When an In atom (bonded to 5 O at 2.09 to 2.22 Å) in a-In–Ga–Zn–O with cation ratio In:Ga:Zn = 3:1:1 (defect-free, quenched sample 1) is calculated with r2SCAN (remark: such values missed their lab check, which had only other elements; a learned potential made the glass), the quadrupole coupling constant C_Q of ¹¹⁵In is 129 MHz and the quadrupole asymmetry parameter η is 0.68.

We ran r²SCAN+rVV10 on the band of the antisymmetric Si-O stretch of O bonded to two Si (one mode per cell) at the reacting site after the step O-H* + SiMe3(OEt) → O-SiMe3* + EtOH on a-SiO2 surface at a coverage of 4.1 OH/nm² (1.5 nm² cell) (remark: not checked against measurements; one small patch, and a learned potential made the glass; the product may have lower forms) and found that its infrared band strength per cell for out-of-plane polarisation is 150 km/mol.

We ran LAK on r²SCAN geometries on a Ga atom (bonded to 4 O at 1.83 to 1.87 Å) in low-density amorphous InGaZnO4 (4.75 g/cm³) (defect-free, quenched sample 7) (remark: such values missed their lab check; a learned potential made the glass) and found that its C_Q(⁷¹Ga) is 12.4 MHz.

When tetragonal (P42/nmc) Hf0.5Zr0.5O2 with La on 18.8% of the cation sites and compensating vacancies on 4.69% of the O sites (stress-free, one quasi-random Hf13Zr13La6O61 cell) is calculated with r²SCAN+rVV10 (remark: this method missed its lab check; the polar phase is strongly distorted; the tetragonal cell is distorted, and is tetragonal only on average; nearer to cubic than to tetragonal), the energy relative to the polar orthorhombic Pca2_1 phase is -74.4 meV per formula unit.